Computed values

* tetragonal GeSiO4 (I4_1md), -1.5% biaxial strain in the (001) plane: GW (G0W0 from PBE) calculated bandgap 5.92 eV
* orthorhombic Cd2FeHgTe4 (Pmm2), +2.25% uniaxial strain along [010]: BEEF-vdW calculated bandgap 0.00 eV
* tetragonal Sr4MgS5 (I4/mmm): HSE06 hybrid DFT calculated bandgap 3.24 eV
* Ag2S3 (R-3m), at 2.5 GPa: HISS calculated bandgap 0.00 eV
* trigonal SiC (P3m1), +1.5% shear strain between [11-20] and [0001]: DFT (PBEsol) calculated bandgap 1.54 eV [experiment: unstrained SiC (6H, P63mc): band gap = 3.0 eV (300 K, indirect)]
* tetragonal CaAl2Te4 (I422), +3% biaxial strain in the (110) plane, other dimensions held: DFT (PBEsol) calculated bandgap 1.26 eV
* BaMoSe3 (P63/mmc): optB88-vdW+SOC calculated bandgap 0.00 eV
* CaNiF5 (Immm): HSE06 hybrid DFT calculated bandgap 3.11 eV
* WRu2Pt (Amm2), -2% biaxial strain in the (001) plane: DFT (PBEsol) calculated bandgap 0.00 eV
* tetragonal Ge2Pb3ZnO6 (P4mm): RS-DDH calculated bandgap 2.13 eV
* Ga5Al3AsSb7 (Pmm2): HSE06 hybrid DFT calculated bandgap 0.93 eV
* tetragonal CuMg5 (P4/mmm): BEEF-vdW calculated bandgap 0.00 eV